Computed values

Within the mean of r2SCAN and BEEF-vdW, O₂/Cu(111) (clean surface, strain ε = -4%) is found to have an O₂ dissociation activation energy Ea of 0.00 eV, a reaction energy for dissociative O₂ adsorption of -2.59 eV and a Φ before O₂ adsorption of 5.07 eV.
a substitutional indium impurity at the a-Ti₀.₅₀(Si,Ge)0.50-on-Si₀.₅Ge₀.₅ contact (sample 3, atomic plane 4, Si site 1, first shell of 1 Ge and 3 Si) was studied in r2SCAN (VASP, relaxed, spin orbit: False), where its E_seg (bulk → site) equals 0.0268 eV, its ΔΦBn equals 0.526 eV and its volume change on adding the dopant equals 4.69 Å3.
Within DFT (r2SCAN), a Σ13(510) grain boundary in Mo with S in hole 1 and O in hole 2 is found to have an energy of segregation per defect of -2.83 eV, a grain boundary formation energy of -1.62 J m-2, a GB excess volume of 0.748 Å and a specific GB resistivity γ of 1.045 fΩ m².
chemisorbed oxygen on two monolayers of Ir on Pd(111) at -5% strain was studied in r2SCAN (VASP, free layers: 2, k points: 12, layers: 4, spin orbit: False), where its Ead of O at 1/4 ML coverage equals -1.63 eV, its differential O chemisorption energy (1/4 → 1/2 ML) equals -1.25 eV, its work function shift at 1/4 ML coverage equals 0.33 eV and its ω⊥ of adsorbed O at θ = 1/4 ML equals 547 1/cm.
the O-covered Os–Ir–Os(0001) surface under a strain of +3% was studied in BEEF-vdW (VASP), where its Ead of O at 1/4 ML coverage equals -2.79 eV, its work function shift at 1/4 ML coverage equals 0.02 eV and its ω⊥ of adsorbed O at θ = 1/4 ML equals 462 1/cm.
a Σ7(123) molybdenum grain boundary with sulfur segregated to interstitial site 1, carbon to interstitial site 3 and sulfur to the small-volume substitutional site was studied in r2SCAN (our DFT code, relaxing), where its energy of segregation per defect equals -1.96 eV, its GB excess volume equals 1.62 Å and its specific GB resistivity γ equals 1.715 fΩ m².
As_Ge on the film side of the a-Ti₀.₃₃(Si,Ge)0.67/Si₀.₅Ge₀.₅ contact (sample 2, site 5, neighbors: 5 Ti + 1 Ge + 1 Si) was studied in a tunnelling model on HSE06 with spin–orbit coupling, where its log₁₀ of the contact resistance-area product in Ω·cm² equals -8.47.
Within kinetic Monte Carlo on the mean of r2SCAN and BEEF-vdW, chemisorbed oxygen on V(110) dosed at 250 K with 1000 L of O₂ (remark: a bulk oxide is more stable) is found to have an O coverage of 1 ML.
a 2-fold supercell of the Σ9(114) GB in Mo with C_i in each of voids 1 and 3 plus a monovacancy at the large-volume site was studied in LDA (SIESTA, unrelaxed, minimal basis), where its specific GB resistivity γ equals 0.6764 fΩ m².
Within PET-MAD (a learned potential), O hopping along Si³⁺-O-Si⁴⁺ at a Si(111)/SiO2 interface, model A (across 22: Si-O-Si 141°) at -2.4% strain with charge -1 is found to have an E_f (relative to the atom in c-Si and the same-charge host) of 4.99 eV and a total-energy change for the migration step of 0.000 eV.
the Si³⁺–O–Ge pathway for Si migration with germanium in place of Si⁴⁺ in model A of the Si(110)–SiO₂ interface (across 1, θ(Si–O–Si) = 125°, strain ε = -0.1%) was studied in HSE06 (VASP, on a learned potential's structure), where its energy of formation relative to the atom in the silicon crystal equals 3.34 eV and its total-energy change for the migration step equals -1.15 eV.
Within r2SCAN (our DFT code, on a learned potential's structure), a Σ5 (310) boundary in molybdenum containing a substitutional sulfur impurity at the expanded site is found to have a specific GB resistivity γ of 1.216 fΩ m².
Within CCSD(T) at the basis limit, In(CH₃) insertion into H₃Si-SiH₃ is found to have a barrier to insertion of 114.71 kJ/mol, an overall reaction energy of -41.74 kJ/mol and an attacker singlet/triplet gap of 196.70 kJ/mol.
Within PET-MAD (a learned potential), a Σ7 twist (111) grain boundary in Cu, second form, with S in hole 3 and its tight atom taken out is found to have an energy of segregation per defect of -0.502 eV, a grain boundary formation energy of 0.732 J m-2 and a GB excess volume of 0.681 Å.
Within LDA (CP2K, on a learned potential's structure), a (112̄3) grain boundary in Ru (structure 2) with a vacancy at the tight site is found to have a specific GB resistivity γ of 0.7597 fΩ m².
Within PET-MAD (a learned potential), an atomic jump of silicon along Si(III)–O–Si(IV) at the interface of Si(001) with SiO₂ (model B, crossing 1, Si–O–Si angle of 123°, strain of -0.1%) is found to have an energy of formation relative to the atom in the silicon crystal of 3.89 eV and a total-energy change for the migration step of -0.0258 eV.
Within PET-MAD (a learned potential), the Na jump along Si(0)-Si(2+)-O in model A of the SiO₂/Si(001) interface (entry 11, Si-Si bond length 2.33 Å, Si-O-Si bond angle 138°) at an applied strain of +5.5% is found to have a total-energy change for the migration step of -1.29 eV and an Em of 0.303 eV.
an atom of beryllium moving along Si(III)-O-Si(IV) bridge 12 (bridging angle 140°) at the model A interface between (001)-oriented silicon and SiO₂ was studied in PET-MAD (a learned potential), where its total-energy change for the migration step equals 0.254 eV and its Em equals 2.21 eV.
Within PET-MAD (a learned potential), Mg diffusion (q = +2) along Si⁴⁺–O–Si⁴⁺ in a-SiO₂ (model A, crossing 22, ∠Si–O–Si = 136°) is found to have an E_f (relative to the atom in c-Si and the same-charge host) of -1.64 eV and a total-energy change for the migration step of 3.26 eV.
Within LDA (SIESTA, on a learned potential's structure, basis: double-ζ polarised), a Σ9(221) grain boundary in Cu with O in hole 1 is found to have a specific GB resistivity γ of 0.8102 fΩ m².
Within PET-MAD (a learned potential), W Σ7(123) GB + H_i (site 1) is found to have an energy of segregation per defect of -1.00 eV and a GB excess volume of 0.323 Å.
a Σ = 19 (331) iridium grain boundary with a substitutional silicon solute on the compact site was studied in PET-MAD (a learned potential), where its energy of segregation per defect equals -0.652 eV and its GB excess volume equals 0.836 Å.
Within DFT (r2SCAN), B substituting for Ge in plane 1 at the interface of amorphous Ti₀.₃₃(Si,Ge)0.67 on Si₀.₅Ge₀.₅ (site 3, with 1 Ti, 2 Ge and 1 Si neighbors, sample 2) is found to have a volume change on adding the dopant of -2.26 Å3, an E_res after dopant removal of -0.00059 eV and a magnitude of the volume change remaining once the dopant is removed of 0.096 Å3.
a-Ti₀.₃₃Si₀.₆₇/Si interface model 4 with In_Si in plane 2 (site 1, 4 Si in the first shell) was studied in r2SCAN (VASP, relaxed, spin orbit: False), where its E_seg (bulk → site) equals -0.373 eV, its ΔΦBn equals 0.199 eV and its volume change on adding the dopant equals 5.07 Å3.